Calculated properties

Compound & Space group & Theory & Alloy formation enthalpy from the F$\bar{4}$3m parent compounds ScCoTe and LaCoTe [meV/atom] \\
\hline
LaScCo$_2$Te$_2$ & P$\bar{4}$m2 & GGA-PBE & 63.48 \\